Simulation summary

Formula & Symmetry & Functional & Energy separation between the two highest valence bands [eV] \\
\hline
sodium tetrathiotantalate & Fdd2, orthorhombic & r2SCAN & 0.00 \\
La$_4$Zr$_3$O$_{12}$ & P$\bar{1}$, triclinic & r2SCAN & 0.01 \\
TlCdAlF$_6$ & Imma, orthorhombic & r2SCAN & 0.00 \\
Hg2Zn2OF6 & Fd-3m & r2SCAN & 0.00 \\
RbCu$_2$Br$_3$ & Cmcm, orthorhombic & r2SCAN+rVV10 & 0.00 \\
Tl2AgAsCl6 & I4/m & r2SCAN+rVV10 & 0.85 \\
Na2TlBO3 & Pmmn & r2SCAN & 0.00 \\
Hg$_2$SbF$_5$ & P1, triclinic & r2SCAN+rVV10 & 1.04 \\